With LDA, we obtain for In3GaS4 in I-42m (remark: without LO-TO splitting) a maximum zone-center phonon frequency (no LO-TO splitting) of 360 cm⁻¹. Calculations on Co3Ni2Cu3Al8 in Pmm2, No. 25 (5 GPa) with r²SCAN yield a total magnetic moment per atom of 0.10 μB per atom.